Calculations on the (10-10) surface of Sr2Zn6Ga3 (P-62m) (6.7 Å film) with BEEF-vdW (remark: doubtful: it includes the strain energy of another functional's geometry) yield a γ_surf of 0.71 J/m^2.